Simulation summary

compound  system  functional  remark  Ga 2p3/2 binding energy (referenced to the vacuum level of the adsorbate-free surface, calibrated to one measured line) [eV]
bare β-Ga<sub>2</sub>O<sub>3</sub> (010) surface  surface Ga atom (bonded to 3 O, and to As of the adsorbate; level with the adsorbate-free surface's top heavy atom; one of 2 alike) beside reacted AsH3 (split into AsH2 (on Ga) and H (on O)), at a coverage of 0.73/nm²  PBEsol ΔSCF on r2SCAN+rVV10 geometries  its lab check passed, but had no case like this; the surface is metastable, as it has a lower form; its calibration, in a metal, may not carry over; other products may be lower  1122.72